First-principles data

β-Si3N4 (P63/m), Ti on Si's site, charge 0, atom: N with 3 Si at 1.75 Å, 3.0 Å from the defect by PBEsol ΔSCF on r2SCAN geometries (remark: such values missed their lab check) → nitrogen 1s core-electron binding energy minus its value at the same site in the defect-free lattice 0.15 eV, N 1s core-level binding energy shift relative to the average over N sites in the perfect crystal 0.24 eV
electron-impact cracking of GeH(NH2) gas to GeH⁺ + NH2 + 2e⁻ by B2GP-PLYP-D3(BJ)//ωB97X-D3(BJ) (remark: not checked against measurements) → thermochemical threshold at 0 K 11.49 eV
thermal ALD of molybdenum films on Mo(110) from Mo(C6H6)2, with H2O as the second reactant, doses: 10 Pa for 2 s then 100 Pa for 10 s, with 5 s purges by a mean-field microkinetic model on r2SCAN+rVV10//rev-vdW-DF2 (worse than guessing on published processes) (remark: this model missed its lab check; the model has no sink for the precursor's carbon, so any that stays limits growth; saturation is unsure, as dense layers rebuild the surface; no growth of Mo, with solid MoO2 favoured; that may be false, as this functional puts deposition too far uphill; the lack of growth may be false, as a ligand can't leave in the model) → net number of Mo atoms deposited per unit area per cycle at 100 °C 0.00 atoms/nm²
Nb-substituted 2H-MoS2 (P63/mmc, 4.17% of Mo replaced, N_Nb = 7.7×10²⁰ cm⁻³), non-SOC calculation, bulk layered phase, ordered array of charge-neutral dopants, undoped lattice constants from r2SCAN+rVV10 by TASK on r2SCAN+rVV10 geometries (remark: not checked against measurements) → ratio of free-hole concentration to dopant concentration 1
SiC (P63mc), 4H, uniaxial tensile stress along [2-1-10] by HSE06 on r2SCAN geometries (remark: on a coarse k-mesh that may miss the band edges) → band gap at the r2SCAN maximum stress 0.00 eV
bare Ta(110), reacted AlCl3 (split into Al (on Ta) and 3 × Cl (on Ta)), coverage 0.81 per nm² by r2SCAN on r2SCAN+rVV10 geometries (remark: other products may be lower) → surface work function in the presence of the adsorbate 4.40 eV
hydroxylated α-Al2O3(0001), with 15.3 bridging OH per nm², C atom (bonded to 3 H and C; one of 2 alike) of intact adsorbed ZnEt2, coverage 0.73 per nm² by r2SCAN on r2SCAN+rVV10 geometries → ground-state partial charge on C from Bader analysis -0.01 e, Q_Bader of C (final state, incl. core-hole charge) -1.09 e, Bader electrons gained by the adsorbate upon core-hole creation (overestimates the charge transfer) 0.08, max–min spread in initial-state C 1s chemical shifts among like atoms 0.06 eV
amorphous multicomponent oxide with In, Ga and Zn cations in a mole ratio of 2:1:1, O atom (neighbours Zn at 1.91 Å (which has 4 O), In at 2.09 Å (5 O), In at 2.16 Å (6 O), Ga at 2.31 Å (4 O); 2.34 Å from the defect) at an O vacancy (charge 0; the missing O was bonded to 1 In, 1 Ga and 2 Zn; nearest metals In at 1.5 Å, Ga at 1.8 Å, Zn at 1.8 Å, Zn at 2.8 Å and Ga at 3.7 Å) by r2SCAN meta-GGA (remark: not checked against measurements; a learned potential made the glass; with the core hole its sign may differ) → initial-state O 1s binding energy relative to the average for oxygen in the defect-free film 0.31 eV, defect-induced initial-state shift in the O 1s binding energy of the same atom 0.47 eV
the product complex of the gas-phase ligand exchange Ru(Me-amd)2(CO)2 + AlH3 → RuH(Me-amd)(CO)2 + AlH2(Me-amd), singlet; Me-amd: N,N'-dimethylacetamidinate by PW6B95-D3(BJ)//ωB97X-D3(BJ) (remark: not checked against measurements) → relative enthalpy at 298 K (vs. separated reactants) -243.7 kJ mol⁻¹
α-cristobalite SiO2(101) with 4.9 single silanols per nm², surface O atom (bonded to Si, and to Si of the adsorbate; 0.4 Å below the adsorbate-free surface's top heavy atom) beside the adsorbed product of the step O-Si(OEt)3* + H2O → O-Si(OH)(OEt)2* + EtOH (earlier: Si(OEt)4 binds at O-H and loses OEt as EtOH), coverage 0.61 per nm² by r2SCAN+rVV10 (remark: the product may have lower forms) → d(O–Si) 1.61 Å, surface–adsorbate O–Si bond length 1.62 Å
gas-phase dissociation Mo(NtBu)2Cl2 → Mo(NtBu)2Cl + Cl by ωB97M-V//ωB97X-D3(BJ) (remark: not checked against measurements) → BDE at 0 K 4.11 eV
lanthanum osmium antimonide LaOs4Sb12 (Im-3), r2SCAN-relaxed structure by r2SCAN + Boltzmann transport with a constant relaxation time (remark: this method missed its lab check on Hall coefficients for a constant mean free path) → ordinary RH at 295 K (low-field limit, negative if electron-like) 25.2 ×10⁻¹⁰ m³/C
intermetallic MgHg2 (I4/mmm), r2SCAN-relaxed structure by DFT (PBEsol) → ⟨vF⟩ 12.3 ×10⁵ m/s
intermetallic YRhSn (P-62m), r2SCAN-relaxed structure by PBEsol + Boltzmann transport with a constant mean free path (remark: the same calculation in r2SCAN missed its lab check; a component's sign depends on the scattering that is assumed; so anisotropic that a polycrystal's value can lie far from the mean) → ordinary Hall coefficient R0 at 295 K in a weak field parallel to a (negative for electron-like carriers) -0.208 ×10⁻¹⁰ m³/C, initial slope dρ_H/dB of the ordinary Hall resistivity at 295 K for B ∥ c (negative if electron-like) 12.8 ×10⁻¹⁰ m³/C, ordinary Hall coefficient R0 in the weak-field limit at 295 K, averaged over directions (negative for electron-like carriers) 4.12 ×10⁻¹⁰ m³/C
amorphous Si28B24N54C8H10 cell representing SiBCN with 8 at.% H, one NH3 molecule by r2SCAN+rVV10 (remark: not checked against measurements; the glass is a bond-switching model; for the intact gas, which may also react with the glass; in some cells the gas only turns or shifts at the saddle, or the barrier is only a lower bound for its path, or a lower path may be missing, or counted from a lower form of the glass) → activation energy for permeation, from the gas phase to the top of the easiest path through the glass (median of 5 cells) 0.60 eV, gas permeation activation barrier with zero-point vibrational energy (free gas to the highest point on the easiest path through the amorphous matrix, median for 5 cells) 0.70 eV, median diffusion activation energy ED (5 cells, maximum along the most favourable pathway through the glass, measured from the most stable site) 2.63 eV, ZPE-corrected diffusion barrier (highest point on the lowest-barrier path through the glass, relative to the most stable site, median of 5 cells) 2.58 eV
amorphous HfO2 with 6.7 OH/nm², reaction O-H* + Ru(EtCp)(dmpd) → O-Ru(EtCp)* + Hdmpd (Ru(EtCp)(dmpd) = (2,4-dimethylpentadienyl)(ethylcyclopentadienyl)ruthenium), in-plane cell area 1.19 nm², pressure of the gas 10 Pa by transition-state theory on rev-vdW-DF2//r2SCAN+rVV10 (remark: not checked against measurements; one patch of a glass that a learned potential made) → Arrhenius activation energy for product desorption into the gas phase at 250 °C 1.01 eV, 250 °C desorption rate constant of the gaseous product, as log10(k/s⁻¹) 10.3
Al(CH3)/W(110), A = 1.14 nm² by RPBE//rev-vdW-DF2 (remark: not checked against measurements) → adsorbate formation energy averaged over the layer, 0.9 nm⁻², with chemical potentials set by Al(s), CH4(g) and H2(g) -0.53 eV, adsorbate formation energy averaged over the layer, 5.3 nm⁻², with chemical potentials set by Al(s), CH4(g) and H2(g) -0.61 eV, adsorbate formation energy averaged over the layer, 7.0 nm⁻², with chemical potentials set by Al(s), CH4(g) and H2(g) -0.55 eV, adsorbate formation energy averaged over the layer, 8.8 nm⁻², with chemical potentials set by Al(s), CH4(g) and H2(g) -0.41 eV, adsorbate formation energy averaged over the layer, 10.5 nm⁻², with chemical potentials set by Al(s), CH4(g) and H2(g) -0.13 eV
trisilylamine adsorbed on bare monoclinic ZrO2(-111), non-dissociative adsorption, θ = 0.75 nm⁻² by r2SCAN+rVV10 (remark: not checked against measurements; at best metastable, as a reacted form is lower in r2SCAN+rVV10) → electronic adsorption energy ΔE_ads, exothermic negative -1.60 eV
polar orthorhombic (Pca21) ZrO2 with Gd on 6.25% of the cation sites and compensating vacancies on 1.56% of the O sites, stress-free, one quasi-random Zr30Gd2O63 cell by DFT (PBEsol) (remark: not checked against measurements) → direction-averaged optical permittivity 5.43
Ge (Fd-3m), compressive loading in the [110] direction, uniaxial stress state by r2SCAN meta-GGA → deformation energy (0.8% compressive strain) 0.6 meV atom⁻¹, deformation energy (2% compressive strain) 3.9 meV atom⁻¹, deformation energy (4% compressive strain) 16.6 meV atom⁻¹, deformation energy (6% compressive strain) 39.2 meV atom⁻¹, deformation energy (8% compressive strain) 72.8 meV atom⁻¹, deformation energy (10% compressive strain) 117.6 meV atom⁻¹
orthorhombic Pca2₁ Hf0.5Zr0.5O2, biaxially strained (-3%) (011) film, one Hf16Zr16O64 special quasi-random supercell, monodomain state, direction 1 the long axis and direction 3 the polar axis, with P measured from fluorite by r2SCAN+rVV10 → frozen-ion piezoelectric constant e33 0.67 C m⁻², internal-strain contribution to the piezoelectric constant e33 -2.51 C m⁻², clamped-ion C33 475 GPa
Hf0.5Zr0.5O2 (polar orthorhombic Pca2₁) doped with Gd on 12.5% of the cation sublattice and charge-balanced by vacancies on 3.12% of O sites, (111)-oriented film at -2% biaxial strain, single Hf14Zr14Gd4O62 special quasirandom structure by DFT (PBEsol) (remark: not checked against measurements) → one third of the trace of the static dielectric tensor at fixed strain 24.1, ε⊥ (static, normal to the film plane, fixed strain) 25.2, direction-averaged optical permittivity 5.18, εaa(0) at fixed strain, a being the long axis 21.1, static dielectric constant along b at fixed strain 24.9, static dielectric constant parallel to the polarization axis c at constant strain 26.2
breaking of the Mo-O bond in a cluster model of MoO3, MoO2(OH)-OMoO2OH, on reaction with HBr in the aqueous phase, extra explicit H2O: 3, etchant: 1 mol/L, preassociated, pathway: metal binds incoming ligand first by ωB97M-V/SMD//B3LYP-D4 (remark: this method missed its lab check; the vibrations don't confirm a saddle; includes the metal's uptake of water; the metal may hold too few waters; forms with a further bridge, which can be much lower, were left out) → free energy of the second transition state (Mo–O bond breaking) relative to the isolated reactants at 25 °C 51.6 kJ mol⁻¹
bare bixbyite In2O3(111), etch step CH3F(g) → CH3 (on 1 O) + F (on 2 In) (CH3F breaking its C-F bond), 1.78 nm² cell by RPBE//r2SCAN+rVV10 (remark: not checked against measurements) → adsorption energy of the pre-reaction complex (negative if exothermic) -0.17 eV, energy of reaction (infinitely separated reactants to product) -1.34 eV
Cu(100) with Ni in a quarter of its top layer by r2SCAN+rVV10 (remark: the added element's arrangement is assumed) → Ed − EF (outermost-layer Cu atoms) -2.42 eV, Ed − EF (outermost-layer Ni atoms) -1.01 eV
aqueous cleavage of the Si-Si bond of SiH2(OH)-SiH2BH3⁻ (a cluster model of boron-doped silicon) by F⁻, extra explicit waters: 3, etchant: 1 M, mechanism: associative, path: alternative to the lowest found by ωB97M-V/SMD//B3LYP-D4 (remark: this method missed its lab check; rough, as a constrained structure stands in for a saddle; continuum solvation is poor at so high a charge) → ΔG‡(25 °C, largest rise from reactants or any earlier minimum) 127.9 kJ mol⁻¹
dissociative electron ionisation of an isolated SnCl2(OH) molecule giving neutral SnCl(OH), Cl⁺ and 2 outgoing electrons by ωB97M-V//ωB97X-D3(BJ) (remark: not checked against measurements) → thermochemical threshold at 0 K 14.76 eV
the gas-phase dissociation CuCl(PF3)⁻ → CuCl + PF3⁻ by ωB97M-V//ωB97X-D3(BJ) (remark: not checked against measurements) → 0 K dissociation energy 2.77 eV
CH3NCH surface species on a TaSi2(10-12) slab with silicon termination by optB88-vdW//rev-vdW-DF2 (remark: the same calculation in rev-vdW-DF2 missed its lab check) → formation energy w.r.t. CH4(g) + NH3(g) + H2(g) 1.55 eV
amorphous multicomponent oxide with In, Ga and Zn cations in a mole ratio of 1:3:6, O atom (bonded to 1 In and 3 Zn; 3.31 Å from the defect) at an O vacancy holding one H (charge -1; as H on metal; the missing O was bonded to 2 In, 1 Ga and 1 Zn; nearest metals In at 2.0 Å, Zn at 2.0 Å, Ga at 2.5 Å, In at 2.6 Å and Zn at 3.1 Å) by r2SCAN meta-GGA (remark: such values missed their lab check; a learned potential made the glass; the structure isn't a minimum in HSE06; metals trap two of the electrons, and in HSE06 such forms are almost never as stable as charge +1; includes a lasting rearrangement of the glass) → ¹⁷O NMR quadrupolar coupling parameter C_Q -2.40 MHz, ηQ 0.75
Hf substituted at the Ti position in non-crystalline Ti42C17N41, unweighted average over sites by r2SCAN meta-GGA (remark: not checked against measurements; a learned potential made the glass; some hops differ from the host atom's; sites were chosen for an easy hop of the host's atom) → binding energy to a neighboring Ti vacancy (positive = attractive) 0.26 eV, Ea(vacancy hop) − Ea(Ti self-hop), from barrier difference minus vacancy binding -0.13 eV
coincidence interface of RuAl(110) with Ti(0001), 10:18 surface unit cells, twist angle 5.3°, in-plane strain in Ti of -2.2% and -4.2% by r2SCAN meta-GGA (remark: not checked against measurements; an idealized interface; the partner is strained, as a thick film wouldn't be) → W_sep for cleavage within the RuAl, interfacial RuAl layer left on the interface 4.22 J/m2